Cs₂Ge₂Se₅ (space group P2₁/c) was studied in rMGGAC (remark: doubtful), where its conduction-band effective mass equals 0.75 mₑ. AlCrLu₂O₆ (space group P4/mmm) was studied in AM05 (remark: not the ground state), where its conduction-band effective mass equals 0.48 mₑ. Within TASK, Cs₂I₆LiY (space group Fm3̄m) (remark: doubtful) is found to have a conduction-band effective mass of 1.23 mₑ. AlO₄W (space group C2/m) (under biaxial strain of +2.4% in the (001) plane, other dimensions fixed) was studied in v2-sregTM (remark: doubtful), where its conduction-band effective mass equals 2.20 mₑ. Pb5TaSb3O15 (space group P3m1) was studied in DFT-PBEsol, where its conduction-band effective mass equals 0.48 mₑ. Within rVV10, C₃H₅NTe₂ (space group P1̄) (under 1 GPa pressure) is found to have a conduction-band effective mass of 1.00 mₑ. Within DFT-HSE06, AgCa₂S₄Sc (space group P2/m) (under uniaxial strain of +1.2% in the [100] direction) (remark: doubtful) is found to have a conduction-band effective mass of 0.56 mₑ. Within DFT (LDA), As₂CdLaLi (space group P3m1) (under biaxial strain of +1.5% in the (0001) plane, other dimensions fixed) (remark: doubtful: the result may owe much to the strain of another method's geometry) is found to have a conduction-band effective mass of 0.14 mₑ. Within mTASK, BaSr3SeTe3 (space group Amm2) (-1% biaxial strain in the (010) plane) (remark: doubtful) is found to have a conduction-band effective mass of 0.37 mₑ. F₆InSb (space group C2/m) (under uniaxial strain of -1.5% in the [100] direction) was studied in DFT (LDA), where its conduction-band effective mass equals 0.51 mₑ. Within DFT-r2SCAN, Ba3As2S8 (space group P-3m1) (+0.75% biaxial strain in the (0001) plane) is found to have a conduction-band effective mass of 0.42 mₑ. Within HSEsol+SOC, C₈H₈I₄ (space group P2₁/c) (with the lattice vectors of C₈H₈Br₄) is found to have a conduction-band effective mass of 1.40 mₑ. Within DFT-HSE06, CaCdHP (space group P6₃mc) (under biaxial strain of +2% in the (0001) plane, other dimensions fixed) (remark: doubtful) is found to have a conduction-band effective mass of 0.46 mₑ. Within HSE06+D3, O1-NiO₂ (under uniaxial strain of -3% in the [0001] direction) is found to have a conduction-band effective mass of 0.82 mₑ. Al₄As₄B₃P₃ (space group R3m) was studied in DFT-PBEsol, where its conduction-band effective mass equals 0.32 mₑ. Li2BeSiTe4 (space group P1) was studied in DFT-HSE06, where its conduction-band effective mass equals 0.51 mₑ. pyrochlore-type O₇Sc₂Si₂ (+6.75% shear deformation between [001] and [110]) was studied in DFT-PBEsol, where its conduction-band effective mass equals 2.21 mₑ. Within DFT-HSE06, cubic CaSiO3 perovskite (space group Pm-3m) is found to have a conduction-band effective mass of 0.37 mₑ. S (space group P3₂21) (+4.5% (112̄0) biaxial strain) was studied in r²SCAN+D3(BJ) (remark: doubtful), where its conduction-band effective mass equals 0.55 mₑ. Experiment gives unstrained WO3 (P21/c) an electron mass of 0.9 m_e (298 K, approximate value). Within DFT-r2SCAN, WO3 (space group P-421m) (-1.6% uniaxial strain along [001]) (remark: doubtful) is found to have a conduction-band effective mass of 0.41 mₑ. Within DFT (LDA), C₁₅H₁₀O₂ (space group P1̄) (remark: doubtful) is found to have a conduction-band effective mass of 3.35 mₑ. Within optB86b-vdW, α-CF4 (space group C2/c) (at 1.5 GPa) is found to have a conduction-band effective mass of 0.67 mₑ. Within DFT-PBEsol, AlFeH₆K (space group P312) (with the lattice vectors of KOsAlH₆) is found to have a conduction-band effective mass of 1.35 mₑ. Within r²SCAN+rVV10, BaSrTl4O4 (space group P2/m) is found to have a conduction-band effective mass of 0.31 mₑ. Cd2Mg6S5Te3 (space group P3m1) (+1% biaxial strain in the (0001) plane) was studied in DFT-PBEsol, where its conduction-band effective mass equals 0.22 mₑ. Within rVV10, C7H7NO2Te4 (space group P21/c) is found to have a conduction-band effective mass of 3.77 mₑ. Within TASK, Ba2Ag2HfSe4S (space group Cm) is found to have a conduction-band effective mass of 0.50 mₑ. Gd2S3-type Y2O3 (space group Pnma) (+1.6% biaxial strain in the (001) plane, other dimensions held) was studied in DFT-r2SCAN, where its conduction-band effective mass equals 0.74 mₑ. NiO₄W (space group P2/c) (under 6 GPa pressure) was studied in DFT-r2SCAN, where its conduction-band effective mass equals 0.99 mₑ. ordered LiMg₀.₅Cd₀.₅P (space group P4̄m2) was studied in rMGGAC, where its conduction-band effective mass equals 0.32 mₑ. ordered Mg₀.₅Hg₀.₂₅Zn₀.₂₅S (space group I4̄2m) (+1.5% shear deformation between [100] and [001]) was studied in vdW-DF-cx, where its conduction-band effective mass equals 0.19 mₑ. Within rev-vdW-DF2, AlB₃N₄ (space group Imm2) is found to have a conduction-band effective mass of 0.65 mₑ.